Simulation summary

## aluminum nitride (AlN), $\mathrm{Ge_{Al}}$-$\mathrm{S_{N}}$, charge -1, spin 1/2, about Cs symmetry, nucleus: N with 4 Al at 1.86 to 1.92 Å, 3.11 Å from the atom with the most spin, mean of 2 alike
PBEsol on HSE06 geometries results
¹⁴N isotropic hyperfine coupling constant: 8.93 MHz
¹⁴N dipolar HFCC A$_{dip}$ (A∥ = A$_{iso}$ + 2A_dip): 0.72 MHz
¹⁴N nuclear quadrupole coupling constant: 0.24 MHz
spin density integrated over the atom's Voronoi cell: 0.021 electrons